Relaxed structures from a DFT study of N on O's site near the interface of amorphous Al2O3 on amorphous In3GaZn2O8

They can include metastable forms and reference structures, such as a clean host or a free molecule. Learned potentials proposed many of the starting structures, and made any amorphous part.

A periodic cell (Al104Ga20In60NO315Zn40, net moment 1 μB), relaxed in HSE06:
540
Lattice="11 11 0 -11 11 0 0 0 26.1985" pbc="T T T"
O -3.464 9.466 0.249
O 7.535 9.456 0.245
O 0.33 10.056 0.204
O 0.33 21.056 0.199
In -2.753 3.514 0.391
In -2.747 14.51 0.394
In 2.583 3.755 0.65
O -5.466 7.184 0.617
O 5.54 7.175 0.62
In 2.586 14.75 0.662
Zn -4.088 11.225 0.792
Zn 6.923 11.215 0.802
Zn -7.403 11.339 0.764
Zn 3.59 11.341 0.768
O -1.753 5.16 1.025
Ga -5.253 5.301 1.047
O -1.757 16.16 1.026
Ga -5.254 16.293 1.046
In 3.47 7.461 1.087
O 1.317 7.705 1.13
In -1.62 9.087 1.083
O -5.007 14.194 1.141
O 5.993 14.182 1.14
In 3.464 18.463 1.092
O 1.311 18.705 1.132
In -1.62 20.082 1.082
O 3.874 5.219 1.416
In 0.105 6.003 1.407
O 3.876 16.219 1.417
In 0.103 17.002 1.416
Zn 0.061 2.412 1.601
Zn 0.068 13.401 1.615
O -1.811 2.255 1.71
O -7.727 9.672 1.742
O 3.275 9.672 1.742
O -1.805 13.249 1.711
Zn -9.665 9.708 1.942
Zn 1.338 9.702 1.947
O -7.693 13.034 1.913
O 3.312 13.031 1.921
O 1.052 3.976 2.261
O 1.06 14.961 2.273
O -1.528 7.481 2.403
O -5.139 11.127 2.43
O 5.876 11.12 2.442
O -1.53 18.478 2.404
O -2.127 10.489 2.589
O 8.869 10.488 2.585
O -10.132 11.791 2.567
O 0.885 11.786 2.58
Zn -2.52 5.715 2.725
Zn -2.526 16.714 2.728
O -4.461 5.665 2.754
In -5.637 13.127 2.776
In 5.37 13.121 2.785
O -4.467 16.664 2.759
O -7.078 7.264 3.144
O 3.926 7.271 3.142
Zn 4.15 5.18 3.419
Zn 4.146 16.173 3.42
Zn -2.105 2.701 3.545
Ga -0.655 11.079 3.506
Ga 10.34 11.079 3.506
Ga -8.644 12.527 3.464
Ga 2.369 12.529 3.483
Zn -2.111 13.7 3.543
O 0.589 6.5 3.607
In -6.726 9.437 3.571
O 0.266 9.432 3.636
In 4.282 9.445 3.567
O 0.588 17.488 3.602
O 0.264 20.432 3.629
O -3.829 12.955 3.948
O -1.542 4.488 4.028
O 7.175 12.959 3.958
O -1.545 15.484 4.023
Ga -0.781 7.728 4.109
Ga -0.781 18.719 4.111
O -4.848 8.928 4.183
O 6.147 8.936 4.218
In -3.728 10.698 4.156
In 7.281 10.695 4.166
O -6.258 14.506 4.187
O 4.754 14.509 4.19
In 0.667 4.438 4.306
Zn 2.336 7.102 4.292
O -7.474 11.335 4.287
O 3.575 11.358 4.289
In 0.67 15.425 4.311
Zn 2.331 18.092 4.295
O -0.965 1.459 4.626
In -4.548 6.905 4.582
In 6.454 6.905 4.591
O -0.949 12.469 4.618
O 2.685 5.266 4.831
O 2.689 16.261 4.837
O 1.782 2.577 4.865
O 1.795 13.571 4.891
O -2.442 7.139 5.001
O -2.44 18.132 5.001
O -8.035 8.687 5.23
O 2.957 8.709 5.22
Zn 1.195 9.482 5.395
Zn 1.205 20.475 5.375
O -2.172 10.17 5.605
O 8.839 10.157 5.608
In -4.673 13.875 5.618
In 6.343 13.896 5.626
O -4.115 5 5.683
O -4.126 15.989 5.684
O -0.152 8.098 5.891
O -0.136 19.083 5.883
Zn -6.665 11.495 6.043
O -4.648 11.479 5.989
Zn 4.383 11.514 6.045
O 6.417 11.515 6.027
In -2.013 4.983 6.062
In -2.021 15.968 6.057
In 3.142 3.863 6.196
In 3.147 14.873 6.217
O 0.132 4.861 6.288
O 5.172 6.931 6.26
O -5.795 6.95 6.275
O 0.128 15.852 6.28
Zn 1.169 1.573 6.482
In -1.814 12.039 6.496
In 9.129 12.033 6.501
Zn 1.187 12.599 6.538
O -6.466 13.379 6.608
O 4.555 13.394 6.621
O -2.875 13.933 6.75
O -2.867 2.96 6.785
In -2.106 8.406 6.834
In -2.09 19.397 6.848
O -9.803 10.648 6.856
O 1.157 10.664 6.871
Zn 0.401 6.583 7.062
In -7.092 8.25 7.124
In 3.918 8.276 7.102
Zn 0.394 17.567 7.063
Zn -5.105 5.479 7.318
Zn -5.14 16.461 7.303
O -0.392 2.016 7.453
O -0.385 13.061 7.49
O -1.629 6.424 7.642
O -6.669 10.284 7.609
O 4.359 10.298 7.596
O -1.64 17.395 7.637
O 2.139 2.803 7.724
O 1.806 7.782 7.844
O 2.155 13.826 7.762
O 1.812 18.752 7.86
O -3.794 8.746 7.991
O 7.19 8.741 7.957
In -4.54 10.756 7.998
In 6.48 10.77 8.035
O 4.181 4.692 8.083
O 4.203 15.715 8.072
Ga 0.95 9.481 8.232
Ga 0.942 20.458 8.202
O -2.614 11.55 8.41
O 8.395 11.576 8.465
In -6.989 13.524 8.695
In 4.035 13.533 8.708
O -0.796 20.086 8.735
O -0.796 9.159 8.815
In -3.209 13.755 8.845
O -4.139 4.835 8.93
O -5.038 12.708 8.92
In 7.804 13.809 8.887
O -4.169 15.816 8.918
O 5.987 12.732 8.972
In 0.377 2.971 9.05
In 0.38 14.001 9.122
O -6.598 8.022 9.221
O 4.386 8.036 9.2
Zn -2.353 16.588 9.25
Zn -2.338 5.62 9.256
O -1.569 14.829 9.716
O -1.492 3.879 9.754
Zn 2.329 7.545 9.786
In 6.566 8.136 9.847
O -9.165 9.65 9.817
O 1.865 9.647 9.832
Zn 2.249 18.525 9.815
In -4.431 8.16 9.886
In -7.031 10.091 9.851
In 4.006 10.1 9.859
In 4.865 5.187 10.039
O 3.324 12.047 9.971
O -7.707 12.059 9.998
In 4.79 16.25 10.03
O -4.924 10.188 10.182
O 6.119 10.157 10.18
In -1.699 11.081 10.208
O -0.106 1.329 10.35
In 9.22 11.183 10.314
O -0.075 12.278 10.32
Ga -0.871 19.085 10.319
O 1.785 3.682 10.377
O -2.482 7.21 10.431
Ga -0.829 8.064 10.352
O 1.786 14.819 10.388
O -2.502 18.2 10.401
O 0.56 6.921 10.579
O 0.504 17.953 10.648
Zn -9.468 11.431 10.661
Zn 1.589 11.444 10.671
O -6.391 14.253 10.717
O 4.587 14.303 10.717
Zn -5.039 12.605 10.92
O -3.029 12.667 10.878
O 7.995 12.819 10.942
O 3.229 6.307 11.016
Zn 5.968 12.751 10.973
O 3.186 17.345 11.041
O -5.001 6.52 11.133
O 5.998 6.527 11.129
O -1.184 20.543 11.517
O -1.12 9.498 11.562
Ga -8.005 13.764 11.572
Ga 2.953 13.889 11.578
In 1.452 5.297 11.674
In -1.677 3.123 11.909
In -1.844 14.017 11.871
In 1.374 16.376 11.855
O -7.295 9.532 12.013
O 3.721 9.508 12
Zn -3.16 6.426 12.166
Zn -3.164 17.441 12.156
In -6.532 7.486 12.286
In 4.474 7.471 12.304
O -8.902 12.321 12.32
O 2.091 12.422 12.295
O -0.193 15.021 12.409
O -0.158 4.374 12.609
O -3.049 4.57 12.641
O -3.108 15.569 12.609
O 6.199 8.544 12.745
O -4.793 8.561 12.719
O -5.689 12.233 12.689
O 5.357 12.232 12.701
O 2.825 4.13 12.82
Zn -5.512 10.345 12.813
Zn 5.486 10.337 12.811
O 2.888 15.211 12.847
O -0.965 1.51 13.266
Ga -1.078 8.904 13.339
O -1.06 12.464 13.273
Ga -1.098 19.976 13.304
Ga 0.762 12.476 13.533
O -2.329 18.607 13.509
Ga 0.85 1.418 13.623
O -2.352 7.58 13.55
In 2.42 9.384 13.639
In -8.553 9.423 13.66
O 0.598 19.384 13.74
O 0.589 8.185 13.765
O 3.374 7.522 14.016
O 0.828 16.697 13.993
O 3.407 18.517 14.008
Al -0.087 15.239 14.137
Ga 5.907 13.045 14.225
Ga -5.158 13.064 14.216
O -5.391 14.905 14.232
Al -3.48 4.223 14.316
Al 0.048 4.251 14.343
O 5.678 14.89 14.252
Al -3.543 15.23 14.285
Zn 3.757 4.486 14.385
Zn 3.85 15.49 14.387
N 1.27 10.922 14.503
O -3.352 13.437 14.47
O 7.707 13.431 14.499
In -3.921 8.516 14.609
In 7.102 8.528 14.608
O -9.681 10.921 14.564
O -4.669 10.469 14.689
O 6.354 10.482 14.677
O 0.906 13.903 14.7
O 0.904 2.802 14.798
O 1.205 5.46 14.812
O -1.515 9.949 14.831
O 9.419 9.967 14.817
O -1.594 15.508 15.016
Al 0.702 18.095 14.96
O -1.546 4.506 15.085
Al 0.765 7.107 15.162
In -1.9 12.104 15.194
In 9.148 12.108 15.214
O -3.73 5.688 15.403
O -3.767 16.699 15.366
O -7.963 9.363 15.727
O 3.137 9.453 15.707
O 3.982 5.806 15.887
O -0.834 7.262 15.95
Al -7.386 7.62 15.861
Al 3.651 7.689 15.887
O 5.601 7.688 15.944
O -5.797 12.588 15.937
O 5.243 12.582 15.939
O 4.034 16.77 15.929
Al -2.069 16.968 15.947
O -0.84 18.267 15.863
Al -2.048 5.953 16.014
O -5.4 7.68 15.957
O 1.893 17.864 16.206
O 2.948 3.545 16.284
Al -1.263 8.99 16.341
Al -9.2 10.508 16.272
Al 1.842 10.504 16.316
Al -4.885 11.084 16.304
Al 6.145 11.075 16.298
O 2.996 14.527 16.266
Al -1.268 19.98 16.305
Al -5.25 5.859 16.424
Al 5.703 5.858 16.394
O 1.945 7.136 16.437
Al 2.219 5.257 16.541
Al 1.192 13.642 16.452
Al 1.206 2.622 16.578
O -2.96 8.532 16.623
O 8.043 8.498 16.62
O -0.653 2.029 16.728
O -0.645 13.08 16.652
Al 2.355 16.184 16.703
O -3.197 11.428 16.782
O 7.824 11.411 16.791
O -8.946 12.119 16.884
O 2.033 12.156 16.871
O 0.263 20.715 16.941
O 0.281 9.72 16.952
Al -6.526 13.897 16.961
Al 4.522 13.874 16.959
O 0.635 15.304 17.036
O 0.539 4.271 17.111
O -5.308 15.194 17.218
O 5.708 15.19 17.25
Al -1.247 3.565 17.43
O -5.534 9.858 17.399
O 5.495 9.871 17.403
Al -1.247 14.584 17.394
Al -4.489 8.293 17.5
Al 6.497 8.278 17.498
O -2.129 16.167 17.525
O -2.14 5.155 17.591
O -2.986 13.904 17.829
O -7.177 7.751 17.869
O 3.929 7.781 17.898
O 8.007 13.886 17.85
O -4.401 6.43 17.978
O -4.4 17.412 17.957
Al -3.765 4.452 18.141
Al -3.767 15.479 18.098
O -8.438 10.249 18.23
O 2.573 10.273 18.206
O 2.474 5.322 18.341
Al -6.941 9.404 18.348
Al -3.107 12.249 18.342
Al 4.085 9.438 18.354
Al 7.901 12.228 18.35
O -6.826 13.047 18.459
O 4.186 13.044 18.456
O 2.519 16.307 18.454
Al 0.813 9.626 18.69
Al -8.478 12.127 18.717
Al 2.525 12.159 18.712
Al 0.807 20.624 18.681
O 1.394 2.563 18.777
O 1.407 13.581 18.833
Al 2.675 6.972 18.853
Al 1.077 4.39 19.035
Al 2.678 17.966 18.956
Al 1.076 15.377 19.082
O -0.843 3.488 19.224
O 1.312 8.022 19.192
O -4.555 11.632 19.162
O 6.449 11.627 19.176
O -0.824 14.501 19.182
O 1.296 19.003 19.163
O -4.214 8.568 19.254
O 6.785 8.555 19.251
O -0.877 9.107 19.27
O -0.872 20.102 19.283
O -1.69 11.9 19.354
O 9.306 11.888 19.374
O 0.009 16.761 19.446
Al -0.139 1.858 19.547
O 0.011 5.767 19.459
Al -0.133 12.864 19.55
O -10.24 11.21 19.57
O 0.763 11.215 19.57
Al -3.821 6.834 19.701
Al -3.819 17.824 19.687
O -3.549 4.771 19.889
Al -1.597 5.058 19.947
Al -0.363 7.453 19.912
O -3.535 15.769 19.859
Al -1.6 16.054 19.948
Al -0.367 18.447 19.909
O -2.109 6.83 20.027
Al -5.951 12.577 19.965
Al 5.055 12.575 19.971
O -2.106 17.824 20.027
O -6.503 9.39 20.14
O 4.5 9.411 20.141
Al -4.655 10.029 20.288
Al 6.348 10.019 20.292
Al -1.545 10.374 20.258
Al 9.456 10.365 20.269
O -7.676 11.905 20.401
O 3.328 11.912 20.397
O 3.405 6.79 20.479
O 3.4 17.802 20.553
O 1.829 4.312 20.858
O -5.101 6.43 20.888
O 5.904 6.422 20.873
O 1.807 15.337 20.91
O -5.118 13.87 20.965
O 5.875 13.87 20.977
O -3.057 10.242 21.059
O 7.942 10.225 21.067
O 0.429 1.914 21.277
Al -6.209 7.804 21.294
Al 4.778 7.794 21.252
O 0.414 12.916 21.287
Al -4.899 15.671 21.318
Al 6.104 15.672 21.331
O -5.46 11.406 21.381
O 5.54 11.406 21.391
Al -7.237 10.513 21.478
Al 3.769 10.522 21.477
Al -10.075 11.202 21.473
Al 0.924 11.203 21.471
O -1.21 4.668 21.634
Al 2.91 5.522 21.586
O 0.094 7.463 21.631
O -8.949 9.84 21.555
O 2.058 9.849 21.559
O -1.195 15.65 21.627
O 0.119 18.441 21.621
O -0.62 10.422 21.738
O 10.381 10.421 21.746
Al 2.91 16.522 21.652
O -4.874 8.835 21.962
O 6.115 8.824 21.952
Al 1.354 3.125 22.068
Al 1.345 14.115 22.091
O 4.325 4.609 22.199
O 4.325 15.6 22.227
Al -4.524 12.719 22.298
Al 6.474 12.713 22.303
Al 1.661 8.164 22.373
Al 1.664 19.169 22.39
Al 0.063 5.778 22.511
Al 0.075 16.768 22.517
O 3.584 8.246 22.563
O -7.412 8.281 22.586
Al -3.48 9.606 22.645
Al 7.508 9.589 22.648
O -2.863 13.313 22.691
O 8.133 13.308 22.694
O -3.857 4.869 22.844
O 1.843 6.309 22.752
O -3.854 15.87 22.83
O 1.847 17.322 22.809
Al -2.215 4.113 22.981
O -8.267 13.442 23.009
O 2.73 13.426 23.016
Al -2.209 15.119 22.981
O 0.602 4.062 23.313
O -7.051 10.938 23.286
O 3.948 10.922 23.29
O 0.605 15.06 23.334
Al -0.591 9.998 23.428
O -10.008 11.429 23.435
O 0.985 11.423 23.436
Al -0.601 20.994 23.433
O -2.069 8.913 23.463
Al -6.888 14.433 23.51
Al 4.112 14.41 23.523
O -2.074 19.903 23.463
O -4.002 11.105 23.559
O 6.997 11.092 23.563
O -5.447 13.411 23.683
O 5.552 13.393 23.695
O -1.219 5.902 23.769
O -1.229 16.896 23.754
O 0.705 8.808 23.855
Al -8.378 11.884 23.876
Al 2.617 11.864 23.878
O 0.698 19.811 23.858
O -6.036 6.45 24.107
O 4.956 6.425 24.12
Al -4.49 5.774 24.247
Al -6.901 7.917 24.214
Al 4.096 7.897 24.195
Al -4.492 16.762 24.239
Al -5.62 10.816 24.332
Al 5.38 10.8 24.335
Al -2.487 12.51 24.25
Al 8.512 12.507 24.253
Al -1.798 7.394 24.41
Al -1.802 18.386 24.408
O -1.684 3.364 24.597
O -1.203 11.32 24.558
O 9.798 11.319 24.558
O -1.681 14.364 24.6
O -3.491 7.132 24.836
O -5.659 9.114 24.81
O 5.342 9.094 24.796
O -3.494 18.117 24.833
Al 0.055 3.829 24.949
Al 0.055 14.822 24.966
Al 0.507 0.591 25.342
O 2.778 8.046 25.338
Al 0.501 11.588 25.349
O -7.013 14.397 25.297
O 3.988 14.381 25.307
O 2.775 19.055 25.347
O -8.674 11.617 25.549
O -4.419 4.639 25.601
Al 0.977 8.405 25.616
O 2.321 11.609 25.551
O -3.564 12.792 25.645
O 7.436 12.786 25.646
Al -5.335 13.593 25.585
Al 5.66 13.566 25.597
O -4.421 15.619 25.587
Al 0.972 19.405 25.618
O 0.419 2.308 25.84
O -0.785 7.784 25.791
Al -4.5 8.222 25.814
Al 6.5 8.21 25.81
O 5.167 11.747 25.827
O -5.834 11.768 25.819
O -0.788 18.777 25.788
O 0.419 13.302 25.852
O 1.007 4.917 25.964
O 1.006 15.911 25.98
